DFT results

formula & symmetry & case & functional & result \\
\hline
La₂Cu₂GeSn & P6̄m2, No. 187 & - & DFT-r2SCAN & electronic density of states near the Fermi level (within about 0.2 eV) 0.406 states/eV per atom; direction-averaged Drude plasma frequency 2.021 eV; in-plane Drude plasma frequency 2.406 eV; Drude ħω_p (c-axis component) 0.826 eV; direction-averaged resistivity scaling figure of merit (ρ_0λ) 58.38 10⁻¹⁶ Ω m²; basal-plane ρλ 43.30 10⁻¹⁶ Ω m² \\
TiZrN & Cmmm, No. 65 & - & vdW-DF & enthalpy of formation -1.40 eV atom⁻¹ \\
AlPd₇ & Fm3̄m, No. 225 & - & EAM (force field) & min. optical phonon freq. at Γ (imag. as negative) 76.61 cm⁻¹ \\
Ru₂MoTi₃ & Cmmm, No. 65 & - & DFT-PBEsol & electronic density of states near the Fermi level (within about 0.2 eV) 0.752 states/eV per atom; Hill shear modulus 89.12 GPa; VRH Young's modulus 235.0 GPa; direction-averaged Drude plasma frequency 6.080 eV; direction-averaged resistivity scaling figure of merit (ρ_0λ) 7.232 10⁻¹⁶ Ω m²; Voigt-Reuss-Hill Poisson ratio ν_VRH 0.319 \\
Pb₂Cu₂ScCa & P3̄m1, No. 164 & +1.5% biaxial strain in the (0001) plane & HISS & electronic density of states near the Fermi level (within about 0.2 eV) 0.324 states/eV per atom; mean biaxial stress (tension positive) 2.310 GPa \\
Hg₅Be₃S₆Se₂ & P3m1, No. 156 & - & M06-SX & theoretical energy gap 0.45 eV \\
GaBN₂ & P4̄m2, No. 115 & - & DFT-PBEsol & max. Γ phonon freq. (computed cell) 934.8 cm⁻¹ \\
MgK₂SiS₄ & I4̄2m, No. 121 & - & DFT-r2SCAN & min. optical phonon freq. at Γ (imag. as negative) 85.65 cm⁻¹ \\